Computed values

Al$_2$As$_3$In (Cmc2$_1$), neutral point defect V$_\text{Al}$, supercell size: 36 atoms
functional: sX-LDA
calculated widest gap in the density of states around E$_F$: 0.836 eV
largest single-site spin moment (m$_{max}$): 0.326 Bohr magnetons

AlAsInP (P$\bar{4}$m2), neutral point defect Al$_\text{As}$, supercell size: 32 atoms
functional: GGA-PBEsol
remark: doubtful
calculated widest gap in the density of states around E$_F$: 0.222 eV

K2AgBi (Cmcm), Sb substituting for Bi, 1 in 8
functional: TASK
calculated widest gap in the density of states around E$_F$: 2.141 eV
calculated HOMO-LUMO energy gap ΔE$_{HL}$: 2.141 eV

HfTi2VO8 (Cm)
functional: HSE06 hybrid DFT
calculated widest gap in the density of states around E$_F$: 2.813 eV
calculated HOMO-LUMO energy gap ΔE$_{HL}$: 2.813 eV
largest single-site spin moment (m$_{max}$): 0.803 Bohr magnetons

petedunnite (CaO$_6$Si$_2$Zn) (C2/c), point defect Ge$_\text{Si}$, 1 of 8 replaced
functional: r2SCAN meta-GGA
calculated widest gap in the density of states around E$_F$: 4.650 eV
calculated HOMO-LUMO energy gap ΔE$_{HL}$: 4.650 eV

Al$_4$Ga$_4$N$_7$P (Cm), neutral point defect P$_\text{Ga}$ (site 3 of 4), supercell size: 32 atoms
functional: r2SCAN0
calculated widest gap in the density of states around E$_F$: 1.608 eV
calculated HOMO-LUMO energy gap ΔE$_{HL}$: 1.608 eV

ClI (Cmcm), point defect Se$_\text{I}$, 1 of 16 replaced
functional: DD-r2SCANH
calculated widest gap in the density of states around E$_F$: 2.316 eV
calculated HOMO-LUMO energy gap ΔE$_{HL}$: 2.316 eV
total magnetization of the cell: 1 Bohr magnetons
largest single-site spin moment (m$_{max}$): 0.545 Bohr magnetons

ilmenite-type NiO$_3$Ti, point defect Zr$_\text{Ni}$, 1 of 8 replaced
functional: r2SCAN+rVV10
remark: not the ground state
calculated widest gap in the density of states around E$_F$: 1.837 eV
calculated HOMO-LUMO energy gap ΔE$_{HL}$: 0.000 eV

CdHg$_2$SSe$_2$ (Cm), point defect Cl$_\text{S}$, 1 of 6 replaced
functional: HSE06 hybrid DFT
calculated widest gap in the density of states around E$_F$: 0.538 eV
calculated HOMO-LUMO energy gap ΔE$_{HL}$: 0.000 eV

AlGa$_3$In$_2$Sb$_6$ (P$\bar{4}$m2), point defect Tl$_\text{In}$, 12.5% Tl doping
functional: HSE06 hybrid DFT
remark: doubtful: the k-mesh, or the interpolation on it, may be too coarse
calculated widest gap in the density of states around E$_F$: 0.546 eV
calculated HOMO-LUMO energy gap ΔE$_{HL}$: 0.546 eV

Ni4ZnO5 (C2/m), neutral O vacancy (next to 4 Ni and 2 Zn), 30-atom cell
functional: HSE06 hybrid DFT
remark: not the ground state
calculated widest gap in the density of states around E$_F$: 1.769 eV
calculated HOMO-LUMO energy gap ΔE$_{HL}$: 0.250 eV
total magnetization of the cell: 22 Bohr magnetons
largest single-site spin moment (m$_{max}$): 1.734 Bohr magnetons

Mg2Cd2S3Se (R3m), neutral S vacancy (site 1 of 3), 32-atom cell
functional: DD-RSH-CAM
calculated widest gap in the density of states around E$_F$: 2.852 eV
calculated HOMO-LUMO energy gap ΔE$_{HL}$: 2.852 eV

Al$_2$B$_3$Ga$_3$P$_8$ (P222), point defect Ge$_\text{Ga}$ (site 2 of 2), 1 of 6 replaced
functional: HSE06 hybrid DFT
calculated widest gap in the density of states around E$_F$: 1.300 eV
calculated HOMO-LUMO energy gap ΔE$_{HL}$: 0.000 eV

AlIn$_7$Sb$_8$ (Amm2), neutral point defect Al$_\text{Sb}$ (site 4 of 4), supercell size: 32 atoms
functional: HSE06 hybrid DFT
calculated widest gap in the density of states around E$_F$: 0.271 eV
calculated HOMO-LUMO energy gap ΔE$_{HL}$: 0.000 eV

HP2-S$_2$Si
functional: TASK
calculated widest gap in the density of states around E$_F$: 3.964 eV
calculated HOMO-LUMO energy gap ΔE$_{HL}$: 3.964 eV

alpha-cristobalite BeF$_2$ (P4$_1$2$_1$2)
functional: GGA-PBEsol
calculated widest gap in the density of states around E$_F$: 8.185 eV
calculated HOMO-LUMO energy gap ΔE$_{HL}$: 8.185 eV